Formula  System  Method  Remark  Anharmonic vibrational frequency in the Morse approximation [cm-1]
β-Si$_{3}$N$_{4}$(0001) covered with NH$_{2}$ (6.0 nm⁻²) and NH (6.0 nm⁻²)  band of the N-H stretch of hydrogen-bonded NH2 bonded to Hf and Si (the lower in wavenumber of 2 such; one mode per cell) at the reacting site before the step N-H* + N-Hf(NH2)3* → (N)2Hf(NH2)2* + NH3 (earlier: HfCl4 binds at N-H and loses Cl as HCl, then NH3 replaces the grafted group's Cl with NH2, releasing HCl (three times)), 1.5 nm² cell  r2SCAN+rVV10  such values missed their lab check in r2SCAN+rVV10; rough for a hydrogen-bonded group  3082
hydroxylated (101) face of α-cristobalite SiO$_{2}$ with 4.9 OH nm⁻² present as single silanols  band of the O-H stretch of weakly hydrogen-bonded OH bonded to Si (3 modes per cell) at the reacting site before the step O-HfBr3* + H2O → O-HfBr2(OH)* + HBr (earlier: HfBr4 binds at O-H and loses Br as HBr), 1.6 nm² cell  r2SCAN+rVV10  such values missed their lab check in r2SCAN+rVV10; rough for a hydrogen-bonded group  3571